Computed values

MACE-MPA-0+D3(BJ) (machine-learned potential) run on GeSeS [Pc], SL with (m, n) = (1, 1) finished: B_0 = 18 GPa
PET-OMAD-S (machine-learned potential) run on ZnAg4Sr2Ge3 [P-4m2] finished: B_0 = 66 GPa
PBEsol run on IrFe3Ti2Hf2 [P4mm], SL with (m, n) = (2, 2) finished: B_0 = 199 GPa
EAM (force field) run on ordered Mo0.5W0.5 [P4/mmm], SL with (m, n) = (3, 3) finished: B_0 = 289 GPa
PET-OMat-S (machine-learned potential) run on PdCoHf2 [Amm2] finished: B_0 = 152 GPa
PET-OMAD-S (machine-learned potential) run on Ir2SiGeP2 [Pm], 1 + 1 superlattice finished: B_0 = 183 GPa
PBEsol run on ordered HgSe0.5S0.5 [P-4m2], SL with (m, n) = (1, 1) finished: B_0 = 55 GPa
PET-OMAD-S (machine-learned potential) run on LaAlTeSe [P1], 2 + 2 superlattice finished: B_0 = 52 GPa
MACE-MPA-0 (machine-learned potential) run on Ta2GdLaO8 [P-1], SL with (m, n) = (2, 2) finished: B_0 = 129 GPa
MACE-MPA-0 (machine-learned potential) run on In2Ga2PN2Sb [P-4], 2 + 2 superlattice finished: B_0 = 71 GPa
SevenNet-l3i5 (machine-learned potential) run on Pt3CoRh2 [Cmmm] finished: B_0 = 252 GPa
vdW-DF-cx run on ordered Al0.5Ga0.5N [P3m1], SL with (m, n) = (1, 1) finished: B_0 = 189 GPa